Simulation summary

crystal & symmetry & system & functional & average outward breathing displacement of the defect's nearest neighbours [Å] & maximum host-atom displacement Δr$_{max}$ [Å] \\
\hline
FeB-type hafnium monosilicide & Pnma & neutral silicon monovacancy (V$_{\mathrm{Si}}$), 32-atom cell & DFT (PBE) & -0.026 & 0.110 \\